We ran PBEsol on Al₂YLuO₆ (No. 155) ((10-10) biaxial strain, ε = +1.5%) (remark: doubtful: the cells may differ in a second way, such as a distortion that only some of them made, so their differences needn't come from the stated change) and found that its mean atomic volume is 10.1 Å³ per atom.